We ran HSE06 on Ba$_{2}$BeH$_{6}$ (P$\bar{3}$m1) and found that its computed minimum vertical gap between the valence and conduction bands is 3.51 eV and its computed band gap in the presence of spin-orbit coupling is 3.01 eV.
We ran HSE06 on monoclinic La2ScVS6 (P21/c, monoclinic) and found that its computed minimum vertical gap between the valence and conduction bands is 1.60 eV.
We ran HSE06 on U(BH$_{4}$)$_{3}$ (Fm$\bar{3}$c) and found that its computed minimum vertical gap between the valence and conduction bands is 2.40 eV.
We ran HSE06 on Tl$_{2}$GaBr$_{3}$ (Immm) and found that its computed minimum vertical gap between the valence and conduction bands is 2.36 eV, its computed band gap in the presence of spin-orbit coupling is 2.19 eV and its computed smallest same-k valence-to-conduction gap with SOC is 2.19 eV.
We ran r²SCAN+rVV10 on BaY$_{2}$PdSe$_{4}$ (Cmcm) and found that its computed minimum vertical gap between the valence and conduction bands is 0.74 eV.
When Rb$_{3}$VF$_{6}$ (C2/m) is calculated with HSE06, the computed minimum vertical gap between the valence and conduction bands is 3.71 eV.
When NbV3O8 (Cm) is calculated with HSE06, the computed minimum vertical gap between the valence and conduction bands is 2.28 eV.
When α-Na$_{2}$CuP$_{2}$O$_{7}$ is calculated with r2SCAN, the computed minimum vertical gap between the valence and conduction bands is 2.03 eV.
When KTbCu$_{2}$F$_{8}$ (I422) is calculated with r2SCAN (remark: 4f levels left out), the computed minimum vertical gap between the valence and conduction bands is 2.49 eV.
We ran HSE06 on rhombohedral KBa3US6 (R-3c, rhombohedral) and found that its computed minimum vertical gap between the valence and conduction bands is 2.73 eV.
We ran HSE06 on CdAu$_{2}$Br$_{4}$ (I$\bar{4}$2m) and found that its computed minimum vertical gap between the valence and conduction bands is 1.67 eV, its computed band gap in the presence of spin-orbit coupling is 1.55 eV and its computed smallest same-k valence-to-conduction gap with SOC is 1.55 eV.
When Ca$_{2}$WO$_{5}$ (P2$_{1}$/c) is calculated with HSE06, the computed minimum vertical gap between the valence and conduction bands is 4.24 eV, the computed band gap in the presence of spin-orbit coupling is 4.18 eV and the computed smallest same-k valence-to-conduction gap with SOC is 4.18 eV.